Simulation summary

Task: estimate the RPBE//r²SCAN+rVV10 result for the reaction O(surface) + Br2(g) → 2 Br(surface) + 1/2 O2(g) on initially bare (110)-oriented rutile SnO2 after replacement of 7.0 × 10¹⁴ O atoms/cm² with 2 Br per atom removed (surface unit cell of 1.29 nm²) (remark: not checked against measurements; a rebuilt layer, which a real surface needn't reach; sensitive to the slab's thickness).
Answer: average reaction energy from zero to this coverage 0.70 eV

Q: What does r²SCAN with semicore states give for an O atom (bonded to 3 In at 2.03 to 2.12 Å) in amorphous In-Ga-O with In:Ga = 1:1 (pristine, quenched model 5) (remark: such values missed their lab check; a learned potential made the glass)?
A: The C_Q(¹⁷O) is 5.59 MHz.